Simulation summary

* Co2Ge2Th(103) in I4/mmm: r²SCAN specific surface energy 1.3 J/m²
* INbO2 in Pnma, temperature: 300: HSE06+D3 largest eigenvalue of the κl tensor at 300 K (HSE06 + BTE) 12.41 W/(m K), directionally averaged lattice thermal conductivity κL of the isotopically pure crystal at 300 K from the HSE06 phonon BTE 8.55 W/(m K), fraction of the scattering of heat-carrying phonons arising from four-phonon (4ph) processes in an HSE06 Boltzmann transport calculation at 300 K 7.5 %, phonon mean free path at 50% cumulative lattice thermal conductivity at 300 K (BTE, HSE06) 25.1 nm, κL along a at 300 K (HSE06, BTE) 1.21 W/(m K), lattice thermal conductivity along the b axis at 300 K from the Boltzmann transport equation with HSE06 12.41 W/(m K)
* AgCdInPo3 in Cm: r²SCAN thermal-conductivity-weighted median phonon mean free path at 300 K from r2SCAN BTE calculations 29.2 nm, Γ_4ph/Γ_total of heat-carrying phonons at 300 K (r2SCAN, BTE) 39.0 %
* Ca3In4Sn in Cmcm: r2SCAN+rVV10 average volume per atom 28 Å3/atom